Calculated properties

At the r²SCANh level, a neutral N vacancy in YZr5N4 (space group C2/m) shows a vacancy-induced change in total magnetic moment of 0.00 μ_B.

At the PBEsol level, a neutral O vacancy in zinc gallate spinel shows a vacancy-induced change in total magnetic moment of 0.00 μ_B.

According to r2SCAN, a neutral N vacancy in Tm3CdN (space group Pm-3m) (remark: 4f moments left out) has a vacancy-induced change in total magnetic moment of 0.00 μ_B.

According to r2SCAN, a neutral Y vacancy in Th2Zn17-type Y2Co17 has a vacancy-induced change in total magnetic moment of 2.04 μ_B.